First-principles data

formula & theory & remark & result \\
\hline
reaction Ir(C2H4)2(Cp)* → Ir(cyclo[CCHCHCHCH])(C2H4)2* + H* on Ir(111) & harmonic transition-state theory on rev-vdW-DF2 & this method missed its lab check on barriers; the barrier may be too low, as DFT didn't follow the whole path; no saddle, as the path falls straight to the products & log10 kf(200 °C) in s⁻¹ 12.7; log10 kf(300 °C) in s⁻¹ 12.8; log10 kf(400 °C) in s⁻¹ 12.9; log10 of the site-normalized backward rate constant in s⁻¹ at unit coverages, 300 °C -11.2; log10 of the reaction probability per gas-surface collision at 300 °C 0.0 \\
bond scission of adsorbed CH2CH(CH2)O that gives CH2CH(CH)O* and H* on molybdenum (321) & harmonic transition-state theory on r2SCAN+rVV10//rev-vdW-DF2 & the same calculation in rev-vdW-DF2 missed its lab check on barriers & log10 kf(200 °C) in s⁻¹ 3.8; log10 kf(300 °C) in s⁻¹ 5.4; log10 kf(400 °C) in s⁻¹ 6.5; log10 of the site-normalized backward rate constant in s⁻¹ at unit coverages, 300 °C 2.6 \\